DFT results

compound  case  method  calculated band gap [eV]
hexagonal ZrO  (10$\bar{1}$1) face, 5.2 Å film  HSE  0.00